Within LDA, In2B3N4As (Imm2, orthorhombic) ((001)-plane biaxial strain: +1.5%) (remark: doubtful: the k-mesh, or the interpolation on it, may be too coarse) is found to have an average DOS within approximately ±0.2 eV of the Fermi level of 0.232 states/eV per atom.